First-principles data

With r²SCAN, we obtain for Y2Mg3Ag4 (P-3m1) a plasma energy ħω_p of 4.56 eV, an RMS Fermi velocity of 5.26 ×10⁵ m/s, a bulk resistivity × electron mean free path of 13.7 ×10⁻¹⁶ Ω m², a minimum plasma frequency of 4.48 eV, a maximum plasma energy ħω_p of 4.60 eV and a ρ_0λ along the best axis of 13.6 ×10⁻¹⁶ Ω m².

Calculations on Sr₂Cu₃Si (No. 25) with r²SCAN yield an Im ε_inter at ħω = 3 eV of 6.0 and an Im ε_inter at ħω = 5 eV of 4.3.

With r²SCAN, we obtain for ScPd4Sn (C2/m) a ρλ along the worst axis of 14.2 ×10⁻¹⁶ Ω m².

With r2SCAN shifted to the HSE06 gap, we obtain for RbKReF6 (P-31c) a refractive index in the long-wavelength limit of 1.48, a high-frequency dielectric constant of 2.19, a 589 nm refractive index of 1.49, a zero-frequency electronic birefringence Δn(0) of 0.016, a Δn at 589 nm of 0.017 and a V-number of 72.